Computed values

coloradoite (HgTe), +3% uniaxial strain along [111] by MN15 → calculated band-gap energy 0.91 eV [expt.: unstrained HgTe (F-43m): band gap = 0.0 eV (300 K)]